We ran PET-OMat-S (machine-learned potential) on ZnMgO$_2$ (P3m1, #156) ((0001) in-plane biaxial strain of +2%) and found that its energy relative to the unstrained cell is 5.577 meV/atom and its mean in-plane stress, positive in tension is 3.500 GPa.

When Ge$_3$Si (P-4m2, #115) (+1.5% uniaxial strain parallel to [001]) is calculated with Tersoff (force field), the energy relative to the unstrained cell is 1.723 meV/atom and the uniaxial stress, positive in tension is 1.685 GPa.

When GaBP2 (P3m1) (+2% biaxial strain in the (0001) plane) is calculated with SevenNet-l3i5 (machine-learned potential), the energy relative to the unstrained cell is 6.746 meV/atom and the mean in-plane stress, positive in tension is 3.268 GPa.

When InBN$_2$ (P-4m2, #115) ((001) in-plane biaxial strain of -3%) is calculated with DFT-r2SCAN, the energy relative to the unstrained cell is 22.78 meV/atom and the mean in-plane stress, positive in tension is -12.57 GPa.

We ran PET-OMat-S (machine-learned potential) on Al$_2$AsSb (P-4m2, #115) ((001) in-plane biaxial strain of +2%) and found that its energy relative to the unstrained cell is 5.713 meV/atom and its mean in-plane stress, positive in tension is 1.665 GPa.

We ran vdW-DF-cx on KO$_3$Br (R3m, #160) ((0001) in-plane biaxial strain of +1.2%) and found that its energy relative to the unstrained cell is 0.658 meV/atom and its mean in-plane stress, positive in tension is 0.592 GPa.

We ran DFT-PBEsol on diamond (carbon) ((001) in-plane biaxial strain of -0.8%) and found that its energy relative to the unstrained cell is 2.793 meV/atom and its mean in-plane stress, positive in tension is -9.666 GPa.

We ran SevenNet-l3i5 (machine-learned potential) on ZnSiN$_2$ (zinc silicon nitride) (R-3m, #166) (+3% axial strain along [1-100] at fixed cross-section) and found that its energy relative to the unstrained cell is 12.21 meV/atom and its uniaxial stress, positive in tension is 14.05 GPa.

When rock-salt LaSb (Fm-3m) (-3% biaxial strain in the (001) plane, other dimensions held) is calculated with PET-OMat-S (machine-learned potential), the energy relative to the unstrained cell is 29.90 meV/atom and the mean in-plane stress, positive in tension is -4.967 GPa.

When Na2Te (Fm-3m) (-2% uniaxial strain along [001]) is calculated with DFT (LDA), the energy relative to the unstrained cell is 1.120 meV/atom and the uniaxial stress, positive in tension is -0.583 GPa.

We ran GFN1-xTB (tight binding) on Al$_2$PAs (P-4m2, #115) ((001) in-plane biaxial strain of -1%) and found that its energy relative to the unstrained cell is 1.296 meV/atom and its mean in-plane stress, positive in tension is -0.984 GPa.

We ran PET-MAD-S 1.6 (machine-learned potential) on MgCNi$_3$ (Pm-3m, #221) ((001) in-plane biaxial strain of +2%) and found that its energy relative to the unstrained cell is 8.651 meV/atom and its mean in-plane stress, positive in tension is 6.134 GPa.

We ran DFT-PBE on InAlN2 (R-3m) (+2% biaxial strain in the (0001) plane, other dimensions held) and found that its energy relative to the unstrained cell is 12.92 meV/atom and its mean in-plane stress, positive in tension is 9.100 GPa.

We ran PBEsol+D3 on Au2S (Pn-3m) (-1% biaxial strain in the (001) plane) and found that its energy relative to the unstrained cell is 0.122 meV/atom and its mean in-plane stress, positive in tension is -0.076 GPa.

We ran SevenNet-0 (machine-learned potential) on zinc-blende aluminum antimonide (-3% uniaxial strain parallel to [110]) and found that its energy relative to the unstrained cell is 4.501 meV/atom and its uniaxial stress, positive in tension is -1.614 GPa.

When Ti2Ag (I4/mmm) (+3% biaxial strain in the (001) plane) is calculated with PET-OMAD-S (machine-learned potential), the energy relative to the unstrained cell is 4.801 meV/atom and the mean in-plane stress, positive in tension is 1.345 GPa.

When rock-salt lead sulphide ((111) in-plane biaxial strain of +1.5%) is calculated with DFT-PBEsol, the energy relative to the unstrained cell is 2.830 meV/atom and the mean in-plane stress, positive in tension is 1.201 GPa.

We ran DFT-PBEsol on 2H-SiGe (+3.6% equibiaxial strain in (0001), other strain components zero) and found that its energy relative to the unstrained cell is 32.49 meV/atom and its mean in-plane stress, positive in tension is 6.401 GPa.

We ran DFT (LDA) on Mg$_3$NF$_3$ (Pm-3m, #221) ((111) in-plane biaxial strain of +2.4%) and found that its energy relative to the unstrained cell is 9.473 meV/atom and its mean in-plane stress, positive in tension is 6.131 GPa.

We ran DFT (LDA) on 2H-tin(IV) sulfide ((0001) in-plane biaxial strain of +0.5%) and found that its energy relative to the unstrained cell is 0.471 meV/atom and its mean in-plane stress, positive in tension is 0.745 GPa.

When LiZnP (lithium zinc phosphide) (F-43m, #216) (-0.5% uniaxial strain parallel to [001]) is calculated with DFT-PBEsol, the energy relative to the unstrained cell is 0.173 meV/atom and the uniaxial stress, positive in tension is -0.595 GPa.

When zinc-blende ZnS (-0.5% uniaxial strain parallel to [111]) is calculated with PBE+D3(BJ), the energy relative to the unstrained cell is 0.199 meV/atom and the uniaxial stress, positive in tension is -0.586 GPa.

We ran PET-OMat-S (machine-learned potential) on Nb2AlC MAX phase (P63/mmc) (-1.5% biaxial strain in the (10-10) plane) and found that its energy relative to the unstrained cell is 6.899 meV/atom and its mean in-plane stress, positive in tension is -5.157 GPa.

When Al$_3$AsSb$_2$ (P3m1, #156) (-1.5% uniaxial strain parallel to [0001]) is calculated with PET-OMAD-S (machine-learned potential), the energy relative to the unstrained cell is 1.806 meV/atom and the uniaxial stress, positive in tension is -1.433 GPa.

We ran DFT (LDA) on rock-salt lead(II) selenide (Fm-3m, #225) (+4.5% axial strain along [001] at fixed cross-section) and found that its energy relative to the unstrained cell is 21.41 meV/atom and its uniaxial stress, positive in tension is 5.134 GPa.

We ran MEAM (force field) on alpha-titanium ((0001) in-plane biaxial strain of -1.5%) and found that its energy relative to the unstrained cell is 5.340 meV/atom and its mean in-plane stress, positive in tension is -3.236 GPa.

When B$_2$NAs (P-4m2, #115) (+2% equibiaxial strain in (100), other strain components zero) is calculated with PBE+D3(BJ), the energy relative to the unstrained cell is 11.89 meV/atom and the mean in-plane stress, positive in tension is 9.880 GPa.

We ran DFT (LDA) on Sn$_2$GeSi (P-4m2, #115) (+1% uniaxial strain parallel to [001]) and found that its energy relative to the unstrained cell is 0.638 meV/atom and its uniaxial stress, positive in tension is 0.779 GPa.

When PbSb$_2$O$_6$ (lead metaantimonate) (P-31m, #162) ((0001) in-plane biaxial strain of +2%) is calculated with PET-MAD-S 1.6 (machine-learned potential), the energy relative to the unstrained cell is 9.942 meV/atom and the mean in-plane stress, positive in tension is 5.321 GPa.

When Al$_3$Pt$_2$ (P-3m1, #164) ((0001) in-plane biaxial strain of -1.5%) is calculated with MACE-MPA-0 (machine-learned potential), the energy relative to the unstrained cell is 5.682 meV/atom and the mean in-plane stress, positive in tension is -3.800 GPa.

When B1 strontium selenide ((001) in-plane biaxial strain of +1.5%) is calculated with PET-OMat-S (machine-learned potential), the energy relative to the unstrained cell is 4.086 meV/atom and the mean in-plane stress, positive in tension is 1.355 GPa.

We ran DFT-PBEsol on marcasite-type iron diselenide (Pnnm, #58) (-1% uniaxial strain parallel to [001]) and found that its energy relative to the unstrained cell is 1.135 meV/atom and its uniaxial stress, positive in tension is -2.211 GPa.